DFT results

LaAgW2O8 (I-4) was studied in HSE12s, where its calculated bandgap energy equals 4.8 eV.
Within PBEsol, the (100) ScMnPt2 surface (I4/mmm, #139) (film 6.1 angstroms in thickness) is found to have a surface energy of 1.8 J/m^2.
Ir at the Co position in V6RuCo (Pm-3, #200) (1 out of 4) was studied in LDA, where its electronic density of states near the Fermi level (within about 0.4 eV) equals 0.904 states/eV per atom.
Within LDA, the (100) NiAl2 surface (I4/mmm, #139) (film 4.0 angstroms in thickness) is found to have an electronic density of states near the Fermi level (within about 0.2 eV) of 0.620 states/eV per atom.
A neutral native Se interstitial in NaCrSe2 (P-3m1, #164) (pure-element reservoirs, 36-atom supercell) was studied in PBEsol, where its E_f equals 1.8 eV.
Within PBEsol, a slab model of the (110) surface of Sr4ZnIn (t ≈ 8 Å, outermost In atoms replaced with Cd) is found to have an electronic density of states near the Fermi level (within about 0.2 eV) of 0.877 states/eV per atom.
TiGa6AlAs8 (P1, #1) (middle impurity pair) was studied in HISS, where its calculated width of the largest electronic gap close to EF equals 1.034 eV, its calculated ε(lowest unoccupied) − ε(highest occupied) equals 1.034 eV, its net spin magnetisation per cell equals 2 μB and its maximum site-projected spin moment equals 0.929 μB.
Within r2SCAN, Y2Cu8AlGa3 (P-4m2) is found to have a D_calc of 7.464 g cm⁻³, a mean distance to the closest neighbouring atom of 2.499 angstrom, a lattice parameter a of 6.372 angstrom, a lattice parameter c of 5.054 angstrom, an average distance d_avg from Al to the 10 nearest atoms of 2.608 angstrom and an average distance d_avg from Ga to the 10 nearest atoms of 2.620 angstrom.
Within M05, chalcopyrite CuGaS2 (I-42d) is found to have a calculated width of the largest electronic gap close to EF of 2.988 eV and a calculated ε(lowest unoccupied) − ε(highest occupied) of 2.988 eV. In the lab, it shows a band gap of 2.5 eV (chalcopyrite).
cubic K2IrBr6 was studied in LDA (remark: doubtful: it includes the strain energy of another functional's geometry), where its E_f equals -1.3 eV per atom.
Within PBEsol, the (010) Cr2O3 surface (Immm, #71) (film 3.9 angstroms in thickness) (remark: not the ground state) is found to have an electron affinity χ of 3.7 eV. Experiment gives Cr2O3 (R-3c) an electron affinity of 3.93 eV.
Within r2SCAN, the (010) surface of BaSn2Te3 (P-1) (14.0 Å film) (remark: doubtful: it includes the strain energy of another functional's geometry) is found to have a surface energy of 0.2 J/m^2.